Simulation summary

DFT-HSE06 gives a Ge dangling bond (backed by three Ge) near the interface of SiO2 on Ge(001) (0.7 Å into the Ge from interface 1) (remark: one site in one model; one charge is only metastable; this method failed its lab check on Si and SiC) a trap level depth Ec − Et for the +1/0 transition, relative to Ec of germanium of 1.09 eV, a (+1/0) charge transition level above the a-SiO2 VBM of 2.96 eV, a (+1/0) charge transition level below the CBM of amorphous SiO2 of 4.52 eV and a trap level depth Ec − Et for the 0/-1 transition, relative to Ec of germanium of 0.71 eV.